Computed values

DFT (PBEsol) gives a neutral Ti vacancy (site 1 of 2) in TiNbC [R3m] (24-atom supercell) a density of states within about 0.4 eV of the Fermi energy of 0.599 states/eV per atom. r²SCAN+SOC gives BaSrPtZn [R3m] a density of states within about 0.4 eV of the Fermi energy of 0.705 states/eV per atom. GFN1-xTB (tight binding) predicts that SnSi8C [Cm] has a density of states within about 0.4 eV of the Fermi energy of 0.216 states/eV per atom. DFT (PBEsol) predicts that V4Pd3 [P6/mmm] has a density of states within about 0.4 eV of the Fermi energy of 1.160 states/eV per atom and a maximum phonon frequency at Γ (simulation cell) of 375.7 cm^-1. DFT-LDA gives Co7Pd4Ni5 [Pmm2] a density of states within about 0.4 eV of the Fermi energy of 1.216 states/eV per atom, a spin polarization near EF of -68.18 % and a max. atomic spin moment ms of 1.785 Bohr magnetons. r²SCAN+SOC gives a neutral Si-on-Ru antisite in SrRuSi3 [I4mm] (25-atom cell) a density of states within about 0.4 eV of the Fermi energy of 0.375 states/eV per atom. r²SCAN+rVV10 gives Co substituting for Fe in Fe2AlSi [P4/mmm] (1 in 16) a density of states within about 0.4 eV of the Fermi energy of 0.751 states/eV per atom. r²SCAN+SOC gives Ta5VC3 [P3m1] a density of states within about 0.4 eV of the Fermi energy of 0.285 states/eV per atom. HSE06 hybrid DFT gives MgAg6Al [P4/mmm] a density of states within about 0.4 eV of the Fermi energy of 0.242 states/eV per atom. r²SCAN+rVV10 gives Ru at the Co position (next to 6 Co, 2 Pd and 4 Pt) in Co5Pt2Pd [I4/mmm] (1 in every 20 substituted) a density of states within about 0.4 eV of the Fermi energy of 0.816 states/eV per atom, a spin polarization near EF of -62.64 % and a max. atomic spin moment ms of 2.196 Bohr magnetons. r2SCAN meta-GGA predicts that Ti at the Sn position in A15 Mo3Sn (1 in every 8 substituted) has a density of states within about 0.4 eV of the Fermi energy of 0.563 states/eV per atom. r²SCAN+rVV10 predicts that a neutral Ti vacancy (12-fold site) in Ti3B2 [P4/mbm] (30-atom supercell) has a density of states within about 0.4 eV of the Fermi energy of 0.812 states/eV per atom. DFT (PBEsol) gives the neutral Te self-interstitial in Pt2Te3 [R-3c] (30-atom supercell) a density of states within about 0.4 eV of the Fermi energy of 0.509 states/eV per atom. DFT-LDA gives a neutral Hf vacancy (next to 1 Cu and 7 Zn) in Hf6CuZn5 [C2/m] (24-atom supercell) a density of states within about 0.4 eV of the Fermi energy of 0.851 states/eV per atom. DFT-LDA predicts that Zr6VSb2 [P31m] has a density of states within about 0.4 eV of the Fermi energy of 0.904 states/eV per atom. r2SCAN meta-GGA gives a neutral Ni vacancy in Fe5Co2Ni [Pm] (32-atom cell) a density of states within about 0.4 eV of the Fermi energy of 0.610 states/eV per atom, a spin polarization near EF of -57.98 %, a total magnetization of the cell of 72.59 Bohr magnetons and a max. atomic spin moment ms of 2.956 Bohr magnetons. DFT (PBEsol) gives a neutral Hf vacancy (site 1 of 3) in Hf5Ga6 [Cmmm] (44-atom supercell) a density of states within about 0.4 eV of the Fermi energy of 0.526 states/eV per atom. HISS gives Pt substituting for Pd (4-fold site) in Ca2MgPd3As4 [P-4m2] (1 in 12) a density of states within about 0.4 eV of the Fermi energy of 0.279 states/eV per atom. OFR2 gives Ba2Sr3InGa5 [P-6m2] a density of states within about 0.4 eV of the Fermi energy of 0.579 states/eV per atom. HSE12s predicts that Sn at the Al position in YAu2Al3 [P6/mmm] (1 in every 18 substituted) has a density of states within about 0.4 eV of the Fermi energy of 0.258 states/eV per atom. HSEsol predicts that Ta2WMo [F-43m] has a density of states within about 0.4 eV of the Fermi energy of 0.628 states/eV per atom. DFT (PBEsol) gives Zr4TiMn7V4 [I4mm] a density of states within about 0.4 eV of the Fermi energy of 0.998 states/eV per atom and a mixing energy relative to ZrTi2V and ZrMn2V in the P4/mmm structure of 23.29 meV atom⁻¹. DFT (PBEsol) predicts that a neutral V-on-Ru antisite in TaVRuAl [F-43m] (32-atom cell) (remark: doubtful: the moment doesn't fit the electron count, so bands are partly filled on this k-mesh) has a density of states within about 0.4 eV of the Fermi energy of 0.486 states/eV per atom, a spin polarization near EF of -0.32 %, a total magnetization of the cell of 19.93 Bohr magnetons and a max. atomic spin moment ms of 1.891 Bohr magnetons. r²SCAN+SOC gives a sheet of Hf2TaSe6 (remark: doubtful) a density of states within about 0.4 eV of the Fermi energy of 0.375 states/eV per atom. DFT (PBEsol) gives Mg4Ag3Ga [P4/mmm] a density of states within about 0.4 eV of the Fermi energy of 0.304 states/eV per atom. r2SCAN meta-GGA gives La2Ru2Zn [C2/m] a density of states within about 0.4 eV of the Fermi energy of 0.678 states/eV per atom. rev-vdW-DF2 gives Ta4SnC2As [P-6m2] a density of states within about 0.4 eV of the Fermi energy of 0.391 states/eV per atom. HSE06 hybrid DFT predicts that a neutral W vacancy (next to 2 Ge and 8 Si) in W3MoGeSi7 [Imm2] (36-atom cell) has a density of states within about 0.4 eV of the Fermi energy of 0.080 states/eV per atom. OFR2 predicts that S at the C position in TiNb3CN3 [Pm-3m] (1 in every 4 substituted) has a density of states within about 0.4 eV of the Fermi energy of 0.425 states/eV per atom. DFT (PBEsol) predicts that a neutral W vacancy in Ta5WAl2C4 [P-3m1] (48-atom supercell) has a density of states within about 0.4 eV of the Fermi energy of 0.264 states/eV per atom. r²SCAN+D3(BJ)-ATM gives a neutral Pt vacancy in Sr2PtPd3 [R-3m] (24-atom supercell) a density of states within about 0.4 eV of the Fermi energy of 0.390 states/eV per atom. DFT-LDA gives Al at the Ge position in IrRhGe4 [Fddd] (1 in every 16 substituted) a density of states within about 0.4 eV of the Fermi energy of 0.432 states/eV per atom.